{"formula": "Zr on the Al site at the (112)[1-10] symmetric tilt grain boundary in θ-CuAl2", "case": "Al substitutional site, 0.9 Å off the boundary plane, 1 solute/0.83 nm²", "xc": "r2SCAN meta-GGA", "remark": "not checked against measurements", "segregation energy E_seg (zero: solute substituting in bulk CuAl2, negative: bound) [eV]": -0.30}